{"formula": "KB3S5", "sg": "#1", "case": "As_S (site 2 of 5), 1 of 20 replaced", "xc": "TASK", "net spin moment of the cell [μB]": 1, "largest spin moment on one atom [μB]": 0.406}